{"formula": "β-ZrNiH", "sg": "Cmcm", "case": "(150) surface plane, spin-unpolarized", "xc": "DFT (r2SCAN)", "work function [eV]": 3.93}
{"formula": "Ag2 Ba1 Sn2", "sg": "I4/mmm", "case": "(112) surface plane", "xc": "DFT (PBE)", "work function [eV]": 3.83}
{"formula": "Ba2 Pt1", "sg": "Fm-3m", "case": "(331) surface plane", "xc": "r2SCAN+rVV10", "work function [eV]": 2.36}
{"formula": "CsIr2Si2", "sg": "I4/mmm", "case": "(001) surface", "xc": "DFT (PBE)", "work function [eV]": 1.25}
{"formula": "Hf2VIr3", "sg": "R-3m", "case": "(01-12) surface", "xc": "DFT (r2SCAN)", "work function [eV]": 4.08}
{"formula": "Cs2 Ge2 Pt3 Si2", "sg": "I222", "case": "(001) surface plane", "xc": "r2SCAN+rVV10", "work function [eV]": 1.34}
{"formula": "hexagonal PtSn", "case": "(10-10) surface plane", "xc": "DFT (PBE)", "work function [eV]": 4.31}
{"formula": "Hf1 Zr2", "sg": "Cmcm", "case": "(111) surface plane", "xc": "DFT (r2SCAN)", "work function [eV]": 3.35}
{"formula": "Pd2 Sb1 Sc1", "sg": "Fm-3m", "case": "(110) surface plane", "xc": "DFT (r2SCAN)", "work function [eV]": 4.09}
{"formula": "CrB-type HfNi", "case": "(111) surface plane, spin-unpolarized", "xc": "DFT (r2SCAN)", "work function [eV]": 4.06}
{"formula": "As1 Ca6 Ga1 O2", "sg": "Fm-3m", "case": "(110) surface plane", "xc": "DFT (r2SCAN)", "work function [eV]": 2.25}
{"formula": "Pr2FeCoSi6", "sg": "Amm2", "case": "(010) surface, no spin", "xc": "DFT (r2SCAN)", "work function [eV]": 4.08}
{"formula": "CsCl-type RhBe", "case": "(210) surface plane", "xc": "DFT (PBE)", "work function [eV]": 4.59}
{"formula": "ThCr2Si2-type LaNi2As2", "case": "(103) surface plane, spin-unpolarized", "xc": "DFT (r2SCAN)", "work function [eV]": 3.73}
{"formula": "BaTh2Cu6", "sg": "P6/mmm", "case": "(0001) surface", "xc": "DFT (r2SCAN)", "work function [eV]": 1.87}
{"formula": "AcMgSi", "sg": "P4/nmm", "case": "(103) surface", "xc": "DFT (r2SCAN)", "work function [eV]": 2.73}